DFT results

Within LAK on r2SCAN geometries, an O atom (bonded to 3 In and 1 Ga; 3.30 Å from the defect) at interstitial H (charge -1; as a hydroxyl; nearest metals Ga at 2.4 Å, In at 2.4 Å, Zn at 2.4 Å, In at 2.7 Å and Ga at 3.4 Å) in a-InGaZnO4 (cooling rate 3 K/ps) (remark: such values missed their lab check; a learned potential made the glass; metals trap two of the electrons, and in HSE06 such forms are almost never as stable as charge +1; includes a lasting rearrangement of the glass) is found to have a ¹⁷O quadrupole coupling constant (C_Q) of 3.32 MHz.